DFT results

1. β-Si3N4(0001) with 6.0 NH2 and 6.0 NH per nm², reaction N-WF5* + NH3 → N-WF4(NH2)* + HF (co-reactant's ligand exchange; following N-H* + WF6 → N-WF5* + HF; the grafted W is bonded to one N of the surface; one surface proton has also moved), 1.50 nm² cell: ωB97M-V//r²SCAN+rVV10 (remark: not checked against measurements) pre-reaction adsorption energy, negative when bound -0.49 eV, reaction energy with both reactants and products at infinite separation 0.63 eV, energy of the separated products relative to the separated reactants, at the best site found 0.53 eV, reaction energy ΔE, separated reactants → adsorbed products (before desorption) 0.11 eV, E_des (product) 0.51 eV
2. water-solvated anion C3H6NO2⁻, singlet; ligand, in any protonation state: L-alaninate: ωB97M-V/SMD//B3LYP-D4 with 12 explicit outer waters mean total intrinsic atomic orbital (IAO) charge of the outer-shell waters -0.45 e
3. interstitial Ru in Si-rich a-SiN:H (13 at.% H), in charge state -1, EF = (E_VBM + E_CBM)/2, averaged over the most favourable site per cell: r²SCAN+rVV10 on r²SCAN geometries (remark: not checked against measurements; the glass is a bond-switching model) dissolution energy relative to bulk Ru 1.45 eV, solution energy relative to a free ruthenium atom -5.22 eV
4. adsorbed NH2 + adsorbed O → adsorbed NH + adsorbed OH on Si-terminated tetragonal MoSi2(112): harmonic transition-state theory on RPBE//rev-vdW-DF2 (remark: a much lower path may exist) log10 of the forward rate constant in s⁻¹ at 200 °C, per site at unit coverages 1.2, log10 of the forward rate constant in s⁻¹ at 300 °C, per site at unit coverages 3.1, log10 of the forward rate constant in s⁻¹ at 400 °C, per site at unit coverages 4.4, 300 °C reverse rate constant per site at unit coverages, log10(k/s⁻¹) 3.1
5. chlorinated monoclinic HfO2(-111) surface at a Cl coverage of 9.2 nm⁻², reaction Hf* + 4 Cl* + 3 Hacac(g) → Hf vacancy + HfCl(acac)3(g) + 3 HCl(g) at a top Hf atom (originally bonded to 4 O and 3 Cl), 1.31 nm^2 surface supercell: rev-vdW-DF2//r²SCAN+rVV10 (remark: r2SCAN+rVV10 missed its lab check on which materials etch; includes the strain of a crowded layer; may include a rearrangement of the surface) total reaction energy per atom removed 0.14 eV
6. single Cu adatom at a B-type step on Cu(111) with Mg in every other edge site: RPBE (remark: the adatom is metastable, as it's lower once it enters or rearranges the surface; the added element's arrangement is assumed) E(step foot) − E(terrace) -0.464 eV
7. I atom transfer from adsorbed MoOI to the Si-terminated Mo3Si(110) surface, leaving MoO*: harmonic transition-state theory on rev-vdW-DF2 (remark: this method missed its lab check on barriers) log10(kf/s⁻¹) at 200 °C 6.1, log10(kf/s⁻¹) at 300 °C 7.2, log10(kf/s⁻¹) at 400 °C 8.0, 300 °C reverse rate constant per site at unit coverages, log10(k/s⁻¹) 12.2
8. clean Si(100)-p(2×2) with buckled dimers, band of the rock of CH3 bonded to N (mixed with the antisymmetric deformation of CH3 bonded to N; the highest in wavenumber of 3 such; one mode per cell) at the reacting site after the step SiMe3(NMe2) → SiMe3* + NMe2*, supercell cross-section 1.2 nm²: DFT-PBEsol (remark: not checked against measurements; the product may have lower forms) IR intensity per cell from the dynamic dipole normal to the surface 5.5 km/mol
9. H-transfer step from adsorbed C2H6 to the Ir(111) surface, C2H6* → C2H5* + H*: harmonic transition-state theory on RPBE//rev-vdW-DF2 (remark: the reactant is unbound in this method, so this means little) log10(kf/s⁻¹) at 200 °C 4.2, log10(kf/s⁻¹) at 300 °C 5.5, log10(kf/s⁻¹) at 400 °C 6.4
10. Al3Ni2 (space group P-3m1), randomly distributed Ni vacancies, c = 12.0/100 per lattice site, or 30% relative to Ni sites only, static ions, directional average: LDA + Kubo-Greenwood on PBEsol geometries (remark: not checked against measurements) residual electrical resistivity 48.4 μΩ cm, ratio of residual resistivity ρ0 to defect content 4.0 μΩ cm per % of sites
11. SiO2(101) (α-cristobalite, single SiOH: 4.9 nm⁻²), C atom (in a molecule with no bond to the surface; bonded to 3 H and Si; one of 6 alike) of intact adsorbed SiMe3(NHSiMe3), at a coverage of 0.61/nm²: HSE06 ΔSCF on r²SCAN+rVV10 geometries (remark: its lab check passed, but had no case like this) C 1s XPS binding energy referred to the vacuum level of the surface before adsorption and calibrated to a single measured peak 289.45 eV
12. one Ir atom on a substrate-free GaS single layer with an isolated S vacancy in the uppermost S plane, landing site for approach from below: r²SCAN+rVV10 (remark: this method missed its lab check) atom height above the monolayer mid-plane -3.76 angstrom